Simulation summary

* short-circuited RuO$_{2}$(100)/Hf$_{0.5}$Zr$_{0.5}$O$_{2}$(001)/RuO$_{2}$(100) capacitor with a polar Pca2_1 film and O-terminated electrodes, 8 cation planes thick, ordered alloy, rutile RuO2 strained to fit the film, abrupt single-domain model, polarization counted from cubic fluorite, with 1/2 O removed and 1/2 N added for each outermost cation at its top interface: PBEsol on r2SCAN+rVV10 geometries (remark: not checked against measurements; an electrode reconstructed; sensitive to spin; such voltages were far off in lab checks, mostly with the wrong sign) built-in voltage V$_{bi}$ (top minus bottom electron barrier, D = 0) -0.69 V
* capacitor stack at 0 V (film: wurtzite AlN (0001), both electrodes: Ru (0001)), 8 cation planes thick, hcp Ru strained to fit the film, abrupt single-domain model, with 1/3 N removed for each outermost cation at its top interface: r2SCAN+rVV10 (remark: not checked against measurements; such voltages were far off in lab checks, mostly with the wrong sign) built-in voltage V$_{bi}$ (top minus bottom electron barrier, D = 0) -1.69 V
* orthorhombic (Pca2_1) Hf$_{0.5}$Zr$_{0.5}$O$_{2}$(001) ferroelectric capacitor with W(110) electrodes at zero bias, 8 cation planes thick, ordered alloy, bcc W strained to fit the film, abrupt single-domain model, polarization counted from cubic fluorite, with 1/2 O removed and 1/2 F added for each outermost cation at its top interface: RPBE on r2SCAN+rVV10 geometries (remark: not checked against measurements; such voltages were far off in lab checks, mostly with the wrong sign) built-in voltage V$_{bi}$ (top minus bottom electron barrier, D = 0) -0.15 V
* polar o-phase (Pca21) Hf$_{0.5}$Zr$_{0.5}$O$_{2}$ (111) layer between two grounded Rh (111) contacts, 6 cation planes thick, ordered alloy, fcc Rh strained to fit the film, abrupt single-domain model, polarization counted from cubic fluorite, with 1/2 H added for each outermost cation at its top interface: r2SCAN+rVV10 (remark: not checked against measurements; such voltages were far off in lab checks, mostly with the wrong sign) built-in voltage V$_{bi}$ (top minus bottom electron barrier, D = 0) 0.03 V
* shorted parallel-plate capacitor made of (0001)-oriented WZ Al$_{0.67}$Sc$_{0.33}$N and (111)-oriented, titanium-terminated TiN electrodes, 8 cation planes thick, ordered alloy with zigzag chains of the rarer cation, rock-salt TiN strained to fit the film, abrupt single-domain model, with Mo in place of the metal of the electrode's first plane at its top interface: RPBE on r2SCAN+rVV10 geometries (remark: not checked against measurements; the electrode is strained by up to 5.6%; an electrode reconstructed; such voltages were far off in lab checks, mostly with the wrong sign) built-in voltage V$_{bi}$ (top minus bottom electron barrier, D = 0) 0.07 V
* orthorhombic (Pca2_1) HfO$_{2}$(001) ferroelectric capacitor with Mo(110) electrodes at zero bias, 8 cation planes thick, bcc Mo strained to fit the film, abrupt single-domain model, polarization counted from cubic fluorite, with 1/2 O removed for each outermost cation at its top interface: PBEsol on r2SCAN+rVV10 geometries (remark: not checked against measurements; such voltages were far off in lab checks, mostly with the wrong sign) built-in voltage V$_{bi}$ (top minus bottom electron barrier, D = 0) -0.70 V
* a shorted capacitor of tetragonal (P4mm) PbZr0.5Ti0.5O3 (001) between Pt(001) electrodes, 16 cation planes thick, ending in (Zr,Ti)O2 below and PbO above, ordered alloy, fcc Pt strained to fit the film, abrupt single-domain model: RPBE on r2SCAN+rVV10 geometries (remark: not checked against measurements; such voltages were far off in lab checks, mostly with the wrong sign) built-in voltage V$_{bi}$ (top minus bottom electron barrier, D = 0) 0.43 V
* wurtzite Al$_{0.67}$Sc$_{0.33}$N(0001) thin-film capacitor with its top and bottom Mo(110) electrodes shorted together, 8 cation planes thick, ordered alloy with zigzag chains of the rarer cation, bcc Mo strained to fit the film, abrupt single-domain model, with 1/3 N removed for each outermost cation at its top interface: PBEsol on r2SCAN+rVV10 geometries (remark: not checked against measurements; such voltages were far off in lab checks, mostly with the wrong sign) built-in voltage V$_{bi}$ (top minus bottom electron barrier, D = 0) -0.31 V
* short-circuited TiN(111)/Hf$_{0.5}$Zr$_{0.5}$O$_{2}$(001)/TiN(111) capacitor with a polar Pca2_1 film and N-terminated electrodes, 8 cation planes thick, ordered alloy, rock-salt TiN strained to fit the film, abrupt single-domain model, polarization counted from cubic fluorite, with 1/2 O added for each outermost cation at its top interface: TASK on r2SCAN+rVV10 geometries (remark: not checked against measurements; an electrode reconstructed; such voltages were far off in lab checks, mostly with the wrong sign) built-in voltage V$_{bi}$ (top minus bottom electron barrier, D = 0) -0.36 V
* MFM capacitor of wurtzite-structure Al$_{0.67}$Sc$_{0.33}$N (0001) on Pt(111) and under Au(111), with the electrodes shorted, 8 cation planes thick, ordered alloy with zigzag chains of the rarer cation, fcc Pt and fcc Au strained to fit the film, abrupt single-domain model: r2SCAN+rVV10 (remark: not checked against measurements; such voltages were far off in lab checks, mostly with the wrong sign) built-in voltage V$_{bi}$ (top minus bottom electron barrier, D = 0) -0.06 V
* polar o-phase (Pca21) Hf$_{0.5}$Zr$_{0.5}$O$_{2}$ (111) layer between two grounded Ir (111) contacts, 6 cation planes thick, ordered alloy, fcc Ir strained to fit the film, abrupt single-domain model, polarization counted from cubic fluorite, with 1/2 H added for each outermost cation at its top interface: r2SCAN+rVV10 (remark: not checked against measurements; such voltages were far off in lab checks, mostly with the wrong sign) built-in voltage V$_{bi}$ (top minus bottom electron barrier, D = 0) -0.08 V
* t-PbZr$_{0.5}$Ti$_{0.5}$O$_{3}$(001) (space group P4mm) between TiC(001) electrodes in short circuit, 16 cation planes thick, ending in (Zr,Ti)O2 below and PbO above, ordered alloy, rock-salt TiC strained to fit the film, abrupt single-domain model: r2SCAN+rVV10 (remark: not checked against measurements; the electrode is strained by up to 7.7%; carriers spilled into the film in r2SCAN+rVV10, so barriers and fields reflect a pinned band edge, not the interface; such voltages were far off in lab checks, mostly with the wrong sign) built-in voltage V$_{bi}$ (top minus bottom electron barrier, D = 0) 0.24 V
* orthorhombic (Pca2_1) Hf$_{0.5}$Zr$_{0.5}$O$_{2}$(001) ferroelectric capacitor with Mo(110) electrodes at zero bias, 8 cation planes thick, ordered alloy, bcc Mo strained to fit the film, single domain, polarization counted from cubic fluorite, with Sn in place of all the outermost cations at its top interface: RPBE on r2SCAN+rVV10 geometries (remark: not checked against measurements; an interface reacted; such voltages were far off in lab checks, mostly with the wrong sign) built-in voltage V$_{bi}$ (top minus bottom electron barrier, D = 0) 0.55 V
* a shorted capacitor of polar (Pca21) ZrO2 (001) between W(110) electrodes, 8 cation planes thick, bcc W strained to fit the film, abrupt single-domain model, polarization counted from cubic fluorite, with 1/2 H added for each outermost cation at its top interface: r2SCAN+rVV10 (remark: not checked against measurements; such voltages were far off in lab checks, mostly with the wrong sign) built-in voltage V$_{bi}$ (top minus bottom electron barrier, D = 0) -0.10 V
* wurtzite Al$_{0.67}$Sc$_{0.33}$N(0001) thin-film capacitor with its top and bottom Pt(111) electrodes shorted together, 8 cation planes thick, ordered alloy with zigzag chains of the rarer cation, fcc Pt strained to fit the film, abrupt single-domain model, with Sc in place of all the outermost cations at its top interface: r2SCAN+rVV10 (remark: not checked against measurements; such voltages were far off in lab checks, mostly with the wrong sign) built-in voltage V$_{bi}$ (top minus bottom electron barrier, D = 0) 0.62 V
* short-circuited CoSi$_{2}$/o-Hf$_{0.5}$Zr$_{0.5}$O$_{2}$/CoSi$_{2}$ heterostructure (polar Pca2_1 phase, Si-terminated electrodes, all layers (001)-oriented), 8 cation planes thick, ordered alloy, fluorite-type CoSi2 strained to fit the film, abrupt single-domain model, polarization counted from cubic fluorite, with 1/2 O removed for each outermost cation at its top interface: PBEsol on r2SCAN+rVV10 geometries (remark: not checked against measurements; the electrode is strained by up to 5.1%; such voltages were far off in lab checks, mostly with the wrong sign) built-in voltage V$_{bi}$ (top minus bottom electron barrier, D = 0) -0.01 V